Calculated properties

| compound | space group | case | functional | remark | result | measured |
|---|---|---|---|---|---|---|
| Sn-for-Al substitution at the (101)[010] symmetric tilt grain boundary in the θ phase CuAl2 | - | Al-site substitution, d = 3.5 Å from the GB plane, GB area per solute 0.92 nm² | r²SCAN | not checked against measurements; a lower structure of the clean boundary exists | segregation energy from a substitutional site in bulk CuAl2 (negative if bound) -0.07 eV | - |
| bare Mo(110) | - | surface Mo atom (bonded to H and 10 Mo, and to Si of the adsorbate; level with the adsorbate-free surface's top heavy atom; one of 2 alike) beside reacted SiH4 (split into SiH (on Mo) and 3 × H (on Mo)), coverage 0.89 per nm² | PBEsol ΔSCF on r2SCAN+rVV10 geometries | its lab check passed, but had no case like this; other products may be lower | core-level Mo 3d5/2 binding energy (from the Fermi level, calibrated to one measured line) 227.67 eV; core-level Mo 3d5/2 binding-energy shift (relative to the substrate's own line) -0.23 eV | - |
| amorphous InZnO_x (In/Zn = 1/3) | - | O atom (bonded to 1 In and 3 Zn at 1.88 to 2.21 Å), defect-free, melt-quenched sample 3 | r²SCAN | such values missed their lab check; a learned potential made the glass | quadrupole coupling C_Q of ¹⁷O -2.83 MHz; field-gradient asymmetry η 0.22 | - |
| Al | Fm-3m, #225 | cleavage along a (111) plane doped with Be at Al sites, Be areal density 3.63 nm⁻², i.e. 1 per 4 in-plane primitive cells, uncharged cell, interlayer spacing 2.30 Å at the cut | r²SCAN | - | traction (at a rigid opening of 0.25 Å) 11.9 GPa; traction (at a rigid opening of 0.45 Å) 14.8 GPa; traction (at a rigid opening of 0.51 Å) 14.9 GPa; traction (at a rigid opening of 0.65 Å) 14.3 GPa; traction (at a rigid opening of 0.9 Å) 11.6 GPa; traction (at a rigid opening of 1.4 Å) 6.41 GPa | - |
| bare Ru(0001) | - | reaction MoO2Cl2 → MoO2Cl2* (between the inhibitors) at a full inhibitor layer of trimethoxy(propyl)silane (bound by Si(nPr)(OMe)3 → SiC6H15O3* + ½ H2; 1.9 per nm²), 1.57 nm² cell | r2SCAN+rVV10 | not checked against measurements; the adsorbed precursor is ionized, so this holds only at about one per cell; the inhibitors move aside, over an unknown barrier; the top may be a constrained point on the way into the layer | activation barrier (from the adsorbed state) 0.41 eV | - |
| decomposition of adsorbed cyclo[C(CH3)(SiH2)CHCHCHCH] to adsorbed cyclo[C(CH3)(SiH)CHCHCHCH] and adsorbed H on Si-terminated PtSi(011) (cell axes b < a < c) | - | - | optB88-vdW//rev-vdW-DF2 | not checked against measurements | reaction energy (each species adsorbed separately) -0.10 eV | - |
| gaseous InFBr | - | name: bromofluoroindium | binary-encounter-Bethe (BEB) theory on Hartree-Fock orbitals with an ωB97M-V threshold | not checked against measurements | total electron-impact ionization cross section at 10 eV 0.0658 Å²; total electron-impact ionization cross section at 12 eV 0.364 Å²; total electron-impact ionization cross section at 15 eV 1.49 Å²; total electron-impact ionization cross section at 20 eV 3.39 Å²; total electron-impact ionization cross section at 30 eV 5.77 Å²; total electron-impact ionization cross section at 50 eV 7.88 Å² | - |
| SiGe (F-43m) at 6.25% Bi occupancy of the Si site (1.5×10²¹ Bi atoms per cm³) | - | non-SOC calculation, ordered alloy host at its undoped r2SCAN lattice constants, periodic neutral impurity array | LAK on r2SCAN geometries | the same calculation in HSE06 missed its lab check; the mass is rough, as the band is strongly mixed; the sampled k-points may miss some valleys | optical effective mass of the electrons 0.417 m_e; unscreened plasma energy 2.20 eV | - |
| θ-Al2O3 | C2/m, #12 | Mg incorporated on the Al sublattice (Mg_Al), most stable geometry for each charge state | HSE06 | not checked against measurements | transition level above valence band (0/-1) 0.57 eV; pressure coefficient of the transition level's height above the valence band (0/-1) -5 meV/GPa; pressure coefficient of the transition level's depth below the conduction band (0/-1) 50 meV/GPa | Al2O3 (phase not stated): defect level above the valence band = 0.7 eV (for Mg, acceptor on Al site, hole release energy) |
| polar orthorhombic (Pca21) ZrO2 with Ca on 3.12% of the cation sites and compensating vacancies on 1.56% of the O sites | - | film orientation (111), biaxial strain -2%, one Zr31CaO63 SQS, switching path: uniform, via Pbcm, oxygen through the cation planes | r2SCAN+rVV10 | not checked against measurements | switching barrier 118.5 meV per formula unit; energy of the reversed state relative to the start, with the dopants left in place 0.4 meV per formula unit; spontaneous polarization (half the charge switched along c) 63.7 μC/cm²; spontaneous polarization (normal to the film) 38.0 μC/cm² | - |
| H2 adsorbate on a hydroxylated monoclinic ZrO2(-111) surface with a bridging OH coverage of 4.5 per nm² | - | undissociated, 0.75 molecules/nm² | RPBE-D3//r2SCAN+rVV10 | not checked against measurements | adsorption energy (negative if bound) -0.13 eV | - |
| OH-terminated amorphous HfO2 (6.7 OH nm⁻²) | - | reaction [CH3S]* + Hf(NMe2)4 → NMe2* + [CH3S]Hf(NMe2)3 (Hf(NMe2)4 = tetrakis(dimethylamido)hafnium) at a full inhibitor layer of methanethiol (bound by MeSH + OH* → CH3S* + H2O; 3.3 per nm²), 1.19 nm² surface unit cell, gas-phase pressure of 10 Pa | transition-state theory on rev-vdW-DF2//r2SCAN+rVV10 | not checked against measurements; from a constrained structure, not a true saddle; one patch of a glass that a learned potential made; the products lie above the transition state; the separated products may be too high; with estimated vibrations | log10 of the net rate per site in s⁻¹, ignoring competing reactions (150 °C) -8.0; log10 of the net rate per site in s⁻¹, ignoring competing reactions (250 °C) -8.0; log10 of the net rate per site in s⁻¹, ignoring competing reactions (350 °C) -7.9 | - |
| indium and niobium co-doped o-Hf0.5Zr0.5O2 (Pbcn), dopant contents 12.5% In and 12.5% Nb of cation sites | - | σ = 0, single SQS configuration, Hf12Zr12In4Nb4O64 | r2SCAN+rVV10 | - | effective coordination number of Nb 5.5; mean bond length of Nb 1.976 Å; effective coordination number of O 2.8; mean bond length of O 2.074 Å | - |
| BN | F-43m | interstitial Ni, charge +2, 2 unpaired electrons, no free-carrier scattering, 1e20 defects/cm³ | HSE06 (partly with r2SCAN force constants) + T-matrix and Boltzmann transport | the same calculation in r2SCAN missed its lab check on dopants that give free carriers; the defect's scattering is probably a little low; leaves out scattering by the defect's spin or reorientation | lattice thermal conductivity at 200 K 432 W/(m K); lattice thermal conductivity at 400 K 240 W/(m K); lattice thermal conductivity at 600 K 213 W/(m K) | - |
| reaction H2* + F* → HF* + H* on Si-terminated C54-TiSi2(111) | - | - | harmonic transition-state theory on rev-vdW-DF2 | this method missed its lab check on barriers; DFT didn't follow the whole path | log10 of the forward rate constant in s⁻¹ (200 °C, per site at unit coverages) -2.0; log10 of the forward rate constant in s⁻¹ (300 °C, per site at unit coverages) -0.1; log10 of the forward rate constant in s⁻¹ (400 °C, per site at unit coverages) 1.3; log10 of the backward rate constant in s⁻¹ (300 °C, per site at unit coverages) 8.8 | - |
| Cl at the fcc Cu Σ7 (321)[-111] symmetric tilt GB | - | one impurity atom per 0.96 nm² | RPBE | the same calculation in r2SCAN missed its lab check | segregation energy from a substitutional site in bulk Cu (negative if bound) (most stable site) -0.85 eV | - |
| adsorbed O atom on the bare (110) surface of RuAl | - | 1.00/nm² coverage | r2SCAN+rVV10 | - | net Bader charge on the adsorbate -1.22 e; work function change on adsorption 0.13 eV; magnitude of the adsorbate's Hirshfeld spin moment 0.00 μB | - |
| Mg5 cluster adsorbed on monolayer WSe2 | - | before reaction with the surface | r2SCAN+rVV10 | this method missed its lab check | energy of the heaped or upright form less the flat-lying form 0.22 eV | - |
| H-terminated Si(100)-(2×1), one H per dimer atom | - | etch step (*Si)2(*SiH)GeH + H2O2(g) → (*Si)2GeH(OH) + *SiH(OH) (H2O2 breaking the Ge-Si dimer bond; Ge in place of the reacting Si atom), 1.18 nm² surface cell | rev-vdW-DF2//r2SCAN+rVV10 | not checked against measurements | adsorption energy before reaction (negative if bound) -0.21 eV; reaction energy (from the separated reactants to the product) -4.32 eV | - |
| amorphous phase of Ta2O5 | - | one H2 molecule, single-cell bottleneck in a ring containing 6 tantalum and 6 oxygen atoms, center-to-nearest-atom distance 1.74 Å in the pristine glass, closest approach 2.11 Å between H and O, evaluated at the transition state | r2SCAN+rVV10 | a learned potential made the glass; bonds of the glass change | Bader charge of the molecule 0.00 e; bond length in the molecule 0.736 Å; largest displacement of an atom of the glass 0.63 Å; strain energy of the glass 0.78 eV | - |
| the first transition state in the aqueous oxidation of the Si-Sn bond of SiH2(OH)-SnH3 (a cluster model of SiGeSn) by H2O2 | - | 3 further explicit waters, etchant at 1 mol/L, multistep oxidation; at this point: Si-O forms, Si-Sn breaks and H transfer | B3LYP-D4/C-PCM | - | Si-Sn distance (bond to the leaving group) 2.721 Å; magnitude of the imaginary frequency 520 cm-1; Si-O distance (forming bond) 1.946 Å; angle between the forming bond and the bond to the leaving group 174 degrees | - |
| isolated neutral I–Ta atom pair | - | lowest-energy state found, with respect to the isolated atoms | scalar-relativistic r2SCAN | not checked against measurements; lacks spin-orbit coupling, which matters here | interaction energy (1.1 Å apart) 198.3 eV; interaction energy (1.2 Å apart) 131.6 eV; interaction energy (1.3 Å apart) 88.84 eV; interaction energy (1.4 Å apart) 59.86 eV; interaction energy (1.5 Å apart) 39.59 eV; interaction energy (1.6 Å apart) 25.49 eV | - |
| gas-phase dissociation GaMe(iPr) → Ga(iPr) + CH3 | - | - | CCSD(T)//ωB97X-D3(BJ) | not checked against measurements | bond dissociation energy at 0 K 1.42 eV | - |
| wurtzite AlN | - | C incorporated on the N sublattice adjacent to Li incorporated on the Al sublattice (C_N–Li_Al), most stable geometry for each charge state | HSE06 | the pair may not be bound; not checked against measurements | transition level above the valence band top at a hydrostatic volume change of -1.5% (-2/-3) 4.097 eV; transition level above the valence band top at a hydrostatic volume change of +1.5% (-2/-3) 4.013 eV; transition level above the valence band top at -2% biaxial strain in the (001) plane (-2/-3) 4.369 eV; transition level above the valence band top at +2% biaxial strain in the (001) plane (-2/-3) 3.716 eV; transition level above the valence band top at -1% strain under uniaxial stress along [100] (-2/-3) 4.118 eV; transition level above the valence band top at +1% strain under uniaxial stress along [100] (-2/-3) 3.995 eV | - |